Calculated properties

The Mo-P complex formed by replacing two Cu atoms with one Mo and one P in copper (Fm-3m) (separated by 3.58 Å, their lattice sites by 3.57 Å, 4 host atoms adjacent to both, 108-site supercell) was studied in r2SCAN, where its change in relaxation volume upon pair formation equals 0.2 Å3, its largest displacement among the host lattice atoms equals 0.05 Å, its partial charge on molybdenum from Bader analysis equals 0.54 e, its nearest Mo–Cu separation equals 2.56 Å, its off-centre shift of molybdenum relative to its lattice site equals 0.03 Å and its partial charge on phosphorus from Bader analysis equals -0.54 e.